At the r2SCAN level, orthorhombic BaCdO₂ (Pnma) shows a formation energy of -2.05 eV per atom.
At the r2SCAN level, the (001) orthorhombic lithium nickel vanadate surface (Imma) (remark: may be polar) shows a surface energy of 2.09 J m⁻².
At the HSE06 with spin-orbit coupling where it matters, at 300 K level, Ag2CdGeS4 (Pc) shows a HSE06 density-of-states hole mass mdh of 1.94 m₀.
At the r2SCAN level, Ni15BeSi24 (P3m1) shows a modulus of rigidity of 75 GPa and a modulus of elasticity in tension of 196 GPa.
According to vdW-DF3-opt2, monoclinic niobium(IV) telluride (C2/m) has a net spin moment of 0.00 μB per atom.
According to r2SCAN, against HSE06's band edges, Cu substituting for Si in orthorhombic silicon(IV) oxide (Ibam) has a depth of the donor charge transition level from the CBM of 6.96 eV, an acceptor level above the VBM of 2.46 eV and a depth of the defect's deepest level from the nearer band edge of 2.90 eV.
At the r2SCAN level, the (0001) surface of V2AuC (P63/mmc) shows a surface energy of 1.86 J m⁻².
According to r2SCAN, a neutral In vacancy defect in tetragonal TmPd₁₅In₄ (P4/mmm) (remark: 4f moments left out) has a net magnetic moment of the vacancy supercell relative to the pristine supercell of 0.00 μ_B.
At the r2SCAN+rVV10 level, monoclinic SrSi₇N₁₀ (Pc) shows a V/N of 11.7 Å3/atom.
At the HSE06 level, xenotime yttrium(III) phosphate (I4₁/amd) shows a static dielectric constant of 8.6. In experiments on YPO4 (I41/amd), the static permittivity is 8.1 (xenotime, natural mineral).
According to r2SCAN+rVV10, the (11-1) surface of AgBiW2O8 (C2/m) has an ionization potential (semilocal DFT) of 6.55 eV and an electron affinity (semilocal DFT) of 3.64 eV.
At the PBEsol level, tetragonal V₅Ge₃ (I4/mcm) (compare: elements) shows a DFT energy gap at the PBEsol level of 0.00 eV. When it is measured, the band gap is 0 eV (metallic, no gap).
According to r2SCAN+rVV10, averaged at 300 K, O3-NaCoO2 (R-3m) has an avg. mh* of 4.51 m₀.
At the r2SCAN level, monoclinic Ba₃MoO₆ (P2₁/c) shows a formation energy of -2.79 eV per atom.
At the G0W0 from HSE06 with spin-orbit coupling level, rhombohedral Bi₆MoO₁₂ (R-3) (start: HSE06) shows a computed bandgap of 2.86 eV.
According to r2SCAN+U+rVV10, orthorhombic MnSn₂O₆ (Pbcn) has a V/N of 10.8 Å3/atom.